First-principles data

According to HSE06 on r2SCAN geometries, 3C-SiC (F-43m) with Cd on 3.12% of the Si sites (1.5×10²¹ cm⁻³) (periodic array of neutral dopants, at the undoped r2SCAN lattice, no spin-orbit coupling) (remark: not checked against measurements; a negative gap means that bands overlap) has a theoretical gap between the doped cell's filled and empty bands (at the sampled k-points) of -0.209 eV.
At the binary-encounter-Bethe (BEB) theory on G0W0 levels//ωB97X-D3(BJ) level, gaseous SiCl3(NEt2) (name: trichloro(diethylamino)silane) (remark: not checked against measurements) shows a total electron-impact ionization cross section at 70 eV of 26.5 Å², a total electron-impact ionization cross section at 100 eV of 25.6 Å², a total electron-impact ionization cross section at 200 eV of 20.0 Å², a total electron-impact ionization cross section at 500 eV of 11.5 Å² and a total electron-impact ionization cross section at 1000 eV of 6.93 Å².
At the r2SCAN ΔSCF on r2SCAN+rVV10 geometries level, a Si atom (bonded to 3 H and N, and to 2 Mo of the surface) of intact adsorbed SiH3(NMe2) on uncovered (110) face of molybdenum (0.89 nm⁻² coverage) (remark: not checked against measurements; at best metastable, as a reacted form is lower) shows a core-level Si 2p3/2 binding-energy shift (relative to Si bonded to 3 H and N in gaseous SiH3(NMe2), after adding the adsorbate-free surface's work function) of -1.75 eV, an initial-state part of the Si 2p3/2 shift (relative to Si bonded to 3 H and N in gaseous SiH3(NMe2), after adding the adsorbate-free surface's work function) of 1.42 eV and a final-state (screening) part of the Si 2p3/2 shift (relative to Si bonded to 3 H and N in gaseous SiH3(NMe2), after adding the adsorbate-free surface's work function) of -3.17 eV.
At the ωB97M-V/SMD//B3LYP-D4 level, the Si(OSiH3)3-OSiH3 cluster model of SiO2 at the second transition state of silicon–oxygen bond scission by H2F3⁻ in aqueous medium (3 further explicit waters, etchant at 1 mol/L, associative path; at this point: H transfer) shows a Si-O Wiberg bond order (bond to the leaving group) of 0.42, an intrinsic atomic orbital charge on the central Si of 1.90 e and an intrinsic atomic orbital charge on the leaving O of -0.89 e.
At the HSE06 on r2SCAN geometries level, an In atom (bonded to 6 O; 2.98 Å from the defect) at interstitial H (charge -1; as a hydroxyl; nearest metals Zn at 2.3 Å, Zn at 2.5 Å, In at 2.6 Å, In at 2.6 Å and In at 2.8 Å) in indium zinc oxide (amorphous, 1 In per 2 Zn) (remark: such values missed their lab check, which had only other elements; a learned potential made the glass; it may ionize in a larger cell; metals trap two of the electrons, and in HSE06 such forms are almost never as stable as charge +1; includes a lasting rearrangement of the glass) shows a quadrupole coupling C_Q of ¹¹⁵In of -92 MHz.
At the HSE06 level, an O vacancy near the amorphous SiO2/β-Ga2O3(010) interface (d = 0.4 Å from interface 1 into a-SiO2, first shell 2 Ga / 1 Si) (remark: one site in one model; a metastable level; not converged with the cell's size; this method missed its lab check; includes rebonding) shows a vertical level above valence band of β-Ga2O3 (charge +1 to 0) of 4.62 eV, a relaxation energy after the vertical transition (charge +1 to 0) of 2.18 eV and a mass-weighted displacement ΔQ between the charge states (+1/0) of 16.4 amu^½ Å.
At the r2SCAN ΔSCF on r2SCAN+rVV10 geometries level, a surface N atom (bonded to 2 Si, and to Ta of the adsorbate; 0.1 Å below the adsorbate-free surface's top heavy atom) beside reacted Ta(NMe2)5 (split into C8H23N4Ta (on N and Si), H (on N) and C2H6N (on Si)) on β-Si3N4 (0001) surface without adsorbates (0.67 nm⁻² coverage) (remark: its lab check passed, but had no case like this; the surface is metastable, as it has a lower form; other products may be lower) shows a core-level N 1s binding energy (from the vacuum level of the adsorbate-free surface, calibrated to one measured line) of 402.07 eV, a core-level N 1s binding-energy shift (relative to the substrate's own line) of -0.57 eV, an initial-state part of the N 1s shift (relative to the substrate's own line) of -0.06 eV and a final-state (screening) part of the N 1s shift (relative to the substrate's own line) of -0.51 eV.
According to HSE06 on r2SCAN geometries, an In atom (bonded to 5 O at 2.04 to 2.32 Å) in indium gallium oxide (amorphous, 2 In per 1 Ga) (quenched structure 7, no defects) (remark: such values missed their lab check, which had only other elements; a learned potential made the glass) has a quadrupole coupling C_Q of ¹¹⁵In of 181 MHz.
At the HSE06 level, the O–Cd complex (O(P)–Cd(Ga)) in GaP (gallium phosphide) (charge -1, spin 1/2, about C3v symmetry, nucleus: Cd with 1 O at 2.43 Å and 3 P at 2.52 Å, part of the defect, 3.49 Å from the atom with the most spin) (remark: this charge is never the stable one; probably depends on the cell's size; rough, as it's sensitive to the k-mesh; the isotropic part lacks core polarization) shows an isotropic ¹¹¹Cd hyperfine coupling a of -240 MHz and an axial ¹¹¹Cd hyperfine coupling b (A∥ = a + 2b) of -15.3 MHz.
At the LAK ΔSCF on r2SCAN geometries level, a Ga atom (with a share of the trapped electrons; neighbours O at 1.82, 1.88 and 1.90 Å; nearest metal In at 2.58 Å; 1.65 Å from the defect) at an O vacancy with one H 3.6 Å away (charge -1; as H on metal; the missing O was bonded to 1 In and 2 Ga; the metals nearest to the vacant site are In at 1.5 Å, Ga at 1.7 Å, In at 2.5 Å, Ga at 3.0 Å and Ga at 3.3 Å) in indium gallium oxide (amorphous, 1 In per 2 Ga) (remark: not checked against measurements; a learned potential made the glass; metals trap two of the electrons, and in HSE06 such forms are almost never as stable as charge +1; without the cell's charged background, about 0.2 eV higher per unit of positive charge) shows a core-level Ga 2p binding-energy shift (relative to its element's mean in the defect-free film) of -0.96 eV.
According to GGA-PBEsol, the vacancy–Au complex (V(Co)–Au(Co)) in alpha-cobalt (in the lowest-energy configuration along its migration path) (remark: a rival form or path lies close; the same calculation in RPBE missed its lab check) has a relaxation volume of 3.4 Å³.
According to HSE06 on r2SCAN geometries, a Ga atom (bonded to 4 O; to 5 O without the defect; 2.31 Å from the defect) at an O vacancy with one H 3.0 Å away (charge -1; as H on metal; the missing O was bonded to 1 In, 1 Ga and 1 Zn; the metals nearest to the vacant site are Zn at 1.6 Å, In at 2.0 Å, Ga at 2.5 Å, Zn at 3.1 Å and Zn at 3.5 Å) in InGaZnO4 (amorphous, quench rate = 270 K/ps) (remark: such values missed their lab check; a learned potential made the glass; it may ionize in a larger cell; metals trap two of the electrons, and in HSE06 such forms are almost never as stable as charge +1; includes a lasting rearrangement of the glass) has a quadrupole coupling C_Q of ⁷¹Ga of 26.7 MHz.
According to rev-vdW-DF2//r2SCAN+rVV10, the reaction N2H4(g) + H* → N2H3* + H2(g) (exchange with a surface group; the molecule's H atom bonds to the surface group's H atom, and the rest of the molecule stays on the surface) at a surface Ga atom on otherwise clean GaN(10-10) surface (A = 1.32 nm² per surface cell) (remark: not checked against measurements) has an activation barrier (from the adsorbed state) of 1.86 eV, a transition-state energy (relative to the separated reactants) of -0.16 eV and a reverse barrier (from the adsorbed products) of 0.48 eV.
According to LAK on r2SCAN geometries, a Zn atom (bonded to 4 O; to 5 O without the defect; 2.09 Å from the defect) at an O vacancy (charge 0; the missing O was bonded to 3 In and 1 Zn; nearest metals In at 2.1 Å, Zn at 2.1 Å, In at 2.1 Å, In at 2.4 Å and In at 3.8 Å) in amorphous In-Zn oxide (In:Zn = 5:1) (remark: such values missed their lab check; a learned potential made the glass; it may ionize in a larger cell) has a quadrupole coupling C_Q of ⁶⁷Zn of 13.2 MHz.
At the RPBE on rescaled r2SCAN geometries level, an unsupported Ø 0.82 nm nanowire with [10-10] axial orientation, made of trigonal Ta2N (ditantalum nitride) in P-3m1, No. 164 (Ta14N7 per period, 21 atoms in total) (remark: this method missed its lab check on elements' work functions) shows a work function of 3.72 eV.
According to r²SCAN, oxygen interstitial close to the amorphous ZrO2/amorphous Al2O3 interface (depth 4.4 Å in amorphous ZrO2 measured from interface 2, bonds to 2 O and 1 Zr in the +2 charge state and to 3 Zr in the -2 state) (remark: one site in one model; includes a wider rearrangement of the stack; the defect moves or rebonds away from this site; its depth differs with its charge; the same calculation in HSE06 missed its lab check) has an effective correlation energy U (charge -1) of -0.13 eV.